Simulation summary

Calculations on orthorhombic Ba$_2$ZnO$_3$ in Cmcm with a symmetry test for piezoelectricity yield a magnitude of d$_{33}$ along [001] of 0.0 pC/N, a maximum electromechanical coupling coefficient k_t² of 0.0 %, a maximum longitudinal piezoelectric strain coefficient of 0.0 pC/N, a piezoelectric coefficient e$_{33}$ along the direction of its maximum of 0.00 C m⁻², a maximum effective transverse piezoelectric coefficient e$_{31}$,f of 0.00 C m⁻² and a piezoelectric voltage coefficient g$_{33}$ along the direction of its maximum of 0 mV m/N.
Calculations on hexagonal Cs$_3$HfTe$_3$I in P6$_3$ with r²SCAN, of the electrons alone, at long wavelengths yield a Δn of 1.094 and a real part of the refractive index of 2.455.
With r2SCAN meta-GGA, we obtain for monoclinic RbBiW$_2$O$_8$ in C2/c a clamped-ion permittivity ε$_∞$ computed with the r2SCAN functional of 4.92.
Calculations on orthorhombic BeCH$_4$Br$_2$ in Aem2 with the Bethe-Salpeter equation for an X-ray absorption spectrum (on r²SCAN's bands) yield a Bethe–Salpeter Be 1s photoabsorption cross section at the lowest-energy peak of 29.6 Mb.